{"formula": "homogeneous gas reaction in which TaF5 and BCl3 swap ligands to yield TaClF4 and BCl2F", "xc": "transition-state theory with Eckart tunneling on ωB97M-V//ωB97X-D3(BJ)", "remark": "not checked against measurements; overstated, as the saddle lies below the reactants", "log10 of the reaction probability per collision (100 °C, high-pressure limit)": -1.2, "log10 of the reaction probability per collision (200 °C, high-pressure limit)": -2.0, "log10 of the reaction probability per collision (300 °C, high-pressure limit)": -2.6, "log10 of the reaction probability per collision (400 °C, high-pressure limit)": -3.0}
{"formula": "a-Si2N2O surface with 1.7 NH2 nm⁻², 3.4 OH nm⁻² and 3.4 NH nm⁻²", "case": "reaction O-H* + Hf(NMe2)4 → O-Hf(NMe2)3* + HNMe2 (with further changes of bonds; Hf(NMe2)4 = tetrakis(dimethylamido)hafnium), A = 1.18 nm², P = 10 Pa", "xc": "transition-state theory on optB88-vdW//r²SCAN+rVV10", "remark": "r2SCAN+rVV10 missed its lab check on sticking probabilities; its edge-sharing tetrahedra may be unusually reactive; one patch of a glass that a learned potential made; the slab has a lower form; with estimated vibrations", "log10 of the reaction probability per collision (250 °C)": -0.9}
{"formula": "clean (110) facet of W", "case": "reaction Mo(CO)6 → Mo(CO)5* + CO* at a full inhibitor layer of 2,2,6,6-tetramethyl-3,5-heptanedione (enol) (bound by Hthd → C11H19O2* + ½ H2; 1.3 per nm²), less one molecule per cell,, A = 1.48 nm², P = 10 Pa", "xc": "transition-state theory on optB88-vdW//r²SCAN+rVV10", "remark": "not checked against measurements; an upper limit; with estimated vibrations", "log10 of the reaction probability per collision (250 °C)": 0.0}
{"formula": "gas-phase formation of MoO(OOH)Cl3 and HCl from MoOCl4 and H2O2 by protonolysis", "xc": "transition-state theory with Eckart tunneling on ωB97M-V//ωB97X-D3(BJ)", "remark": "this method missed its lab check on rates", "log10 of the reaction probability per collision (100 °C, high-pressure limit)": -8.5, "log10 of the reaction probability per collision (200 °C, high-pressure limit)": -7.8, "log10 of the reaction probability per collision (300 °C, high-pressure limit)": -7.3, "log10 of the reaction probability per collision (400 °C, high-pressure limit)": -6.9}
{"formula": "gas-phase abstraction Ir(MeCp)(cod) + H → Ir(cyclo[CH2CH2CHCHCH2CHCHCH])(MeCp) + H2", "case": "cod: 1,5-cyclooctadiene", "xc": "transition-state theory with Eckart tunneling on ωB97M-V//ωB97X-D3(BJ)", "remark": "not checked against measurements", "log10 of the reaction probability per collision (100 °C, high-pressure limit)": -4.3, "log10 of the reaction probability per collision (200 °C, high-pressure limit)": -3.9, "log10 of the reaction probability per collision (300 °C, high-pressure limit)": -3.5, "log10 of the reaction probability per collision (400 °C, high-pressure limit)": -3.3}
{"formula": "the gas-phase reaction Si(OCH3)3(CH2CH2CH3) + cyclo[OSiH2OSiH2OSiH2OSiH2] → Si(OCH3)2(CH2CH2CH3)(OSiH2OSiH2OSiH2OSiH2OCH3)", "case": "second reactant: a molecular model of a siloxane ring of four Si; surface modeled: silica", "xc": "transition-state theory with Eckart tunneling on ωB97M-V//ωB97X-D3(BJ)", "remark": "not checked against measurements", "log10 of the reaction probability per collision (100 °C, high-pressure limit)": -19.4, "log10 of the reaction probability per collision (200 °C, high-pressure limit)": -17.0, "log10 of the reaction probability per collision (300 °C, high-pressure limit)": -15.5, "log10 of the reaction probability per collision (400 °C, high-pressure limit)": -14.3}
{"formula": "gas-phase protolysis Pt(CH3)3Cp + CH3OH → Pt(CH3O)(CH3)2Cp + CH4", "xc": "transition-state theory with Eckart tunneling on ωB97M-V//ωB97X-D3(BJ)", "remark": "this method missed its lab check on rates", "log10 of the reaction probability per collision (100 °C, high-pressure limit)": -31.1, "log10 of the reaction probability per collision (200 °C, high-pressure limit)": -25.8, "log10 of the reaction probability per collision (300 °C, high-pressure limit)": -22.3, "log10 of the reaction probability per collision (400 °C, high-pressure limit)": -19.8}
{"formula": "amorphous SiO2 with 4.1 OH per nm²", "case": "reaction [C4H12NSi]* + Ru(cymene)(chd) → [C4H12NSi]Ru(cymene)* + chd (Ru(cymene)(chd) = (1,3-cyclohexadiene)(p-cymene)ruthenium) at a full inhibitor layer of bis(dimethylamino)dimethylsilane (bound by SiMe2(NMe2)2 + H* → SiC4H12N* + C2H7N; 2.1 per nm²), 1.45 nm² cell, gas at 10 Pa", "xc": "transition-state theory on HSE06-D3(BJ)//r²SCAN+rVV10", "remark": "not checked against measurements; no saddle was found; one patch of a glass that a learned potential made; the products lie above the transition state; the slab has a lower form; with estimated vibrations", "log10 of the reaction probability per collision (250 °C)": -28.4}
{"formula": "gas-phase reaction HN(CH3)2 + Si(NH2)(OSiH3)3 → NH3 + Si(OSiH3)3(N(CH3)2)", "case": "second reactant: a molecular model of an amino group on oxide; surface modeled: silicon oxynitride", "xc": "transition-state theory with Eckart tunneling on ωB97M-V//ωB97X-D3(BJ)", "remark": "not checked against measurements; part of the path wasn't followed, so the barrier may be higher", "log10 of the reaction probability per collision (100 °C, high-pressure limit)": -20.1, "log10 of the reaction probability per collision (200 °C, high-pressure limit)": -17.5, "log10 of the reaction probability per collision (300 °C, high-pressure limit)": -15.8, "log10 of the reaction probability per collision (400 °C, high-pressure limit)": -14.5}
{"formula": "amorphous Al2O3 surface bearing 7.2 OH groups per nm²", "case": "reaction Mo(CO)6 → Mo(CO)5* + CO at a full inhibitor layer of iodoethane (bound by EtI + H* → C2H5* + HI; 4.5 per nm²), A = 1.11 nm², P = 10 Pa", "xc": "transition-state theory on optB88-vdW//r²SCAN+rVV10", "remark": "not checked against measurements; no saddle was found; one patch of a glass that a learned potential made; the products lie above the transition state; the slab has a lower form; with estimated vibrations", "log10 of the reaction probability per collision (250 °C)": -17.9}
{"formula": "gas-phase reaction MoOCl4 + C6H5OH → MoO(OC6H5)Cl3 + HCl", "case": "second reactant: a molecular model of a phenolic hydroxyl; surface modeled: an oxidised carbon mask, or a resist", "xc": "transition-state theory with Eckart tunneling on ωB97M-V//ωB97X-D3(BJ)", "remark": "not checked against measurements", "log10 of the reaction probability per collision (100 °C, high-pressure limit)": -7.7, "log10 of the reaction probability per collision (200 °C, high-pressure limit)": -7.4, "log10 of the reaction probability per collision (300 °C, high-pressure limit)": -7.2, "log10 of the reaction probability per collision (400 °C, high-pressure limit)": -7.0}
{"formula": "bare Ru(0001)", "case": "reaction C4H10O3P* + H2O → BuPO3H2 + OH* at a full inhibitor layer of butylphosphonic acid (bound by BuPO3H2 → PC4H10O3* + ½ H2; 5.7 per nm²), 1.57 nm² cell, gas at 10 Pa", "xc": "transition-state theory on r²SCAN+rVV10", "remark": "this method missed its lab check on layers' densities and losses; a higher saddle may lie on the way; a lower path may exist", "log10 of the reaction probability per collision (250 °C)": -15.3}
{"formula": "gas-phase reaction Hf(MeCp)2(CH3)2 + B(OH)(OSiH3)2 → Hf(OB(OSiH3)2)(MeCp)2(CH3) + CH4", "case": "second reactant: a molecular model of boron's hydroxyl; surface modeled: silica", "xc": "transition-state theory with Eckart tunneling on ωB97M-V//ωB97X-D3(BJ)", "remark": "not checked against measurements", "log10 of the reaction probability per collision (100 °C, high-pressure limit)": -11.2, "log10 of the reaction probability per collision (200 °C, high-pressure limit)": -10.6, "log10 of the reaction probability per collision (300 °C, high-pressure limit)": -10.2, "log10 of the reaction probability per collision (400 °C, high-pressure limit)": -9.9}
{"formula": "addition reaction RuO4 + CH3OH → RuO2(OHCH2O)(OH) in the gas phase", "xc": "transition-state theory with Eckart tunneling on ωB97M-V//ωB97X-D3(BJ)", "remark": "not checked against measurements; spin-contaminated; may be far slower at low pressure", "log10 of the reaction probability per collision (100 °C, high-pressure limit)": -13.3, "log10 of the reaction probability per collision (200 °C, high-pressure limit)": -11.3, "log10 of the reaction probability per collision (300 °C, high-pressure limit)": -9.9, "log10 of the reaction probability per collision (400 °C, high-pressure limit)": -8.9}
{"formula": "protonolysis channel of the gas-phase TiBr4 + (CH3)2NNH2 reaction leading to Ti(CH3N(CH3)NH)Br3 + HBr", "xc": "transition-state theory with Eckart tunneling on ωB97M-V//ωB97X-D3(BJ)", "remark": "this method missed its lab check on rates", "log10 of the reaction probability per collision (100 °C, high-pressure limit)": -6.8, "log10 of the reaction probability per collision (200 °C, high-pressure limit)": -6.6, "log10 of the reaction probability per collision (300 °C, high-pressure limit)": -6.5, "log10 of the reaction probability per collision (400 °C, high-pressure limit)": -6.4}
{"formula": "the gas-phase ligand exchange RhF6 + AlCl3 → RhClF5 + AlCl2F", "xc": "transition-state theory with Eckart tunneling on ωB97M-V//ωB97X-D3(BJ)", "remark": "not checked against measurements; in ωB97M-V at 300 °C it's limited by collisions, so only an upper bound; a lower saddle may exist; overstated, as the saddle lies below the reactants; the pair may be trapped as a complex", "log10 of the reaction probability per collision (100 °C, high-pressure limit)": 0.0, "log10 of the reaction probability per collision (200 °C, high-pressure limit)": 0.0, "log10 of the reaction probability per collision (300 °C, high-pressure limit)": 0.0, "log10 of the reaction probability per collision (400 °C, high-pressure limit)": 0.0}
{"formula": "conversion of MoO2Br2 and SiH3N(CH3)2 into MoO2(N(CH3)2)Br and SiH3Br by ligand exchange in the vapor phase", "xc": "transition-state theory with Eckart tunneling on ωB97M-V//ωB97X-D3(BJ)", "remark": "not checked against measurements", "log10 of the reaction probability per collision (100 °C, high-pressure limit)": -10.6, "log10 of the reaction probability per collision (200 °C, high-pressure limit)": -9.8, "log10 of the reaction probability per collision (300 °C, high-pressure limit)": -9.3, "log10 of the reaction probability per collision (400 °C, high-pressure limit)": -8.9}
{"formula": "gas-phase oxidative addition Rh(acac)(CO) + N2H4 → Rh(acac)(NH2)2(CO)", "case": "acac: acetylacetonate", "xc": "transition-state theory with Eckart tunneling on ωB97M-V//ωB97X-D3(BJ)", "remark": "this method missed its lab check on rates; spin-contaminated; may be far slower at low pressure", "log10 of the reaction probability per collision (100 °C, high-pressure limit)": -12.5, "log10 of the reaction probability per collision (200 °C, high-pressure limit)": -11.0, "log10 of the reaction probability per collision (300 °C, high-pressure limit)": -10.0, "log10 of the reaction probability per collision (400 °C, high-pressure limit)": -9.2}
{"formula": "the gas-phase ligand exchange Al(CH3)2Cl + Si2H6 → AlH(CH3)2 + SiH3SiH2Cl", "xc": "transition-state theory with Eckart tunneling on ωB97M-V//ωB97X-D3(BJ)", "remark": "not checked against measurements", "log10 of the reaction probability per collision (100 °C, high-pressure limit)": -16.6, "log10 of the reaction probability per collision (200 °C, high-pressure limit)": -14.2, "log10 of the reaction probability per collision (300 °C, high-pressure limit)": -12.6, "log10 of the reaction probability per collision (400 °C, high-pressure limit)": -11.5}
{"formula": "the gas-phase ligand exchange IrF6 + AlCl3 → IrClF5 + AlCl2F", "xc": "transition-state theory with Eckart tunneling on ωB97M-V//ωB97X-D3(BJ)", "remark": "not checked against measurements; the pair may be trapped as a complex; strong spin-orbit coupling is left out", "log10 of the reaction probability per collision (100 °C, high-pressure limit)": -6.4, "log10 of the reaction probability per collision (200 °C, high-pressure limit)": -5.9, "log10 of the reaction probability per collision (300 °C, high-pressure limit)": -5.6, "log10 of the reaction probability per collision (400 °C, high-pressure limit)": -5.3}
{"formula": "gas-phase reaction SiCl(CH3)3 + Si(OCH3)(OSiH3)3 → Si(CH3)3(OSi(OSiH3)3) + CH3Cl", "case": "second reactant: a molecular model of a methoxy group; surface modeled: silica", "xc": "transition-state theory with Eckart tunneling on ωB97M-V//ωB97X-D3(BJ)", "remark": "not checked against measurements; one step's saddle wasn't found in DFT", "log10 of the reaction probability per collision (100 °C, high-pressure limit)": -39.3, "log10 of the reaction probability per collision (200 °C, high-pressure limit)": -32.5, "log10 of the reaction probability per collision (300 °C, high-pressure limit)": -28.0, "log10 of the reaction probability per collision (400 °C, high-pressure limit)": -24.8}
{"formula": "gas-phase formation of WCl5I and HCl from WCl6 and HI by protonolysis", "xc": "transition-state theory with Eckart tunneling on ωB97M-V//ωB97X-D3(BJ)", "remark": "this method missed its lab check on rates", "log10 of the reaction probability per collision (100 °C, high-pressure limit)": -20.5, "log10 of the reaction probability per collision (200 °C, high-pressure limit)": -16.7, "log10 of the reaction probability per collision (300 °C, high-pressure limit)": -14.2, "log10 of the reaction probability per collision (400 °C, high-pressure limit)": -12.5}
{"formula": "gas-phase reaction MoOF4 + Si(NH2)4 → MoO(NHSi(NH2)3)F3 + HF", "case": "second reactant: a molecular model of an amino group; surface modeled: silicon nitride", "xc": "transition-state theory with Eckart tunneling on ωB97M-V//ωB97X-D3(BJ)", "remark": "not checked against measurements; part of the path wasn't followed, so the barrier may be higher", "log10 of the reaction probability per collision (100 °C, high-pressure limit)": -7.3, "log10 of the reaction probability per collision (200 °C, high-pressure limit)": -6.8, "log10 of the reaction probability per collision (300 °C, high-pressure limit)": -6.4, "log10 of the reaction probability per collision (400 °C, high-pressure limit)": -6.2}
{"formula": "clean (100) surface of TiN", "case": "reaction Mo(MeCp)(CO)2(NO) → O* + C8H7MoNO2* (Mo(MeCp)(CO)2(NO) = dicarbonyl(methylcyclopentadienyl)(nitrosyl)molybdenum) at a full inhibitor layer of acetylacetone (enol) (bound by Hacac → C5H7O2* + ½ H2; 3.4 per nm²), A = 1.78 nm², P = 10 Pa", "xc": "transition-state theory on rev-vdW-DF2//r²SCAN+rVV10", "remark": "not checked against measurements; with estimated vibrations", "log10 of the reaction probability per collision (250 °C)": -23.8}